Computed values

r2SCAN meta-GGA gives a normal As-As bond close to the interface between Al2O3 and the As-terminated In0.5Ga0.5As(001) surface (1.2 Å into the In0.5Ga0.5As from interface 2, the lower As-terminated (001) face of In0.5Ga0.5As against Al2O3) (remark: one site in one model; shallow levels aren't counted; a lower state of another sort isn't counted) a charge state stable throughout the band gap of In0.5Ga0.5As of 0.00 e.